{"formula": "RbNaO", "sg": "P4/nmm", "xc": "the Bethe-Salpeter equation (on r²SCAN's bands)", "lowest singlet exciton binding energy from the Bethe–Salpeter equation [eV]": 0.515, "energy of the first bright exciton relative to the lowest singlet exciton [meV]": 0.000, "total oscillator strength of the first bright excitonic transition [per nm³]": 1.82, "exciton singlet–triplet splitting [meV]": 76.7}
{"formula": "HNaSe", "sg": "R3m, rhombohedral", "xc": "HSE06", "calculated direct band gap [eV]": 3.62}
{"formula": "AlMgPd", "sg": "P-62m, hexagonal", "xc": "r²SCAN, from the optical spectrum", "plasma frequency of the Drude term [eV]": 5.71}
{"formula": "GaP", "xc": "r²SCAN+rVV10", "density [g cm⁻³]": 4.16, "energy relative to competing phases [meV per atom]": -438, "cohesive energy [eV per atom]": 3.80, "lab value": "density = 4.13 g/cm³ (zincblende, 300 K), cohesive energy = 3.69 eV per atom (sphalerite, 298 K, atomization enthalpy, mass spectroscopy)"}
{"formula": "beta-Hf2O9P2", "xc": "HSE06", "remark": "without LO-TO splitting", "highest optical phonon frequency at Γ [cm^-1]": 1315}
{"formula": "Na3HS", "sg": "R-3c", "xc": "r2SCAN", "mean atomic volume [A^3/atom]": 17.3}
{"formula": "Th2Ge", "sg": "I4/mcm", "xc": "PBEsol with the coupling to phonons", "linear specific heat coefficient [mJ/(mol K²)]": 5.99}
{"formula": "CrSe2Tl", "sg": "R3m, rhombohedral", "xc": "HSE06", "calculated electronic band gap [eV]": 0.00}
{"formula": "As2O2Sr3Te4", "sg": "C2, monoclinic", "xc": "r2SCAN", "electronic contribution to the dielectric constant": 9.71}
{"formula": "AgAlS2", "sg": "P-4m2, tetragonal", "xc": "r2SCAN", "r2SCAN high-frequency relative permittivity": 5.26}
{"formula": "Cd2La", "sg": "P6/mmm, hexagonal", "xc": "anisotropic Eliashberg theory in r²SCAN", "T_c (anisotropic Eliashberg, r2SCAN) [K]": 4.0}
{"formula": "BiLiS2", "sg": "Pnma, orthorhombic", "xc": "r2SCAN", "enthalpy of formation [eV per atom]": -0.84}
{"formula": "HfInN4Ta", "sg": "Ima2, orthorhombic", "xc": "r2SCAN", "remark": "without LO-TO splitting", "highest optical phonon frequency at Γ [cm^-1]": 786}
{"formula": "Lu5Pb3", "sg": "P63/mcm", "xc": "r²SCAN+rVV10", "maximum plasma frequency over all directions [eV]": 2.08, "range of the plasma energy ħω_p over all directions (highest minus lowest) [eV]": 0.53}
{"formula": "AlCaF6Li (LiCAF)", "xc": "r²SCAN+rVV10", "density [g cm⁻³]": 3.04, "energy relative to competing phases [meV per atom]": -16, "cohesive energy [eV per atom]": 5.33, "lab value": "density = 2.99 g/cm³ (trigonal, 300 K)"}
{"formula": "Ac2CdO4", "sg": "P2_1/c, monoclinic", "xc": "r2SCAN", "density [g cm⁻³]": 8.39, "cohesive energy [eV per atom]": 5.64}